Calculated properties

Formula & Space group & System & Functional & Result \\
\hline
ordered SnSe₀.₆Te₀.₄ & No. 12 & - & DFT (r2SCAN) & ΔHf -0.3 eV/atom \\
TaVB4 & P6/mmm & 1 + 1 superlattice & BEEF-vdW & average DOS within approximately ±0.4 eV of the Fermi level 0.412 states/eV per atom; unscreened plasma energy averaged over polarisation directions 6.351 eV; unscreened plasma energy in the basal plane 6.505 eV; c-axis Drude plasma frequency 6.029 eV; mean ρ0 × λ over crystal directions 7.244 10⁻¹⁶ Ω m²; basal-plane resistivity scaling figure of merit (ρ0λ) 6.912 10⁻¹⁶ Ω m² \\
CuIr₂Zn & No. 99 & - & hybrid DFT (HSE06) & bulk modulus 197 GPa \\
AlAs₃In₂ & No. 164 & - & DFT-PBEsol & room-temperature resistivity 40 uOhm cm \\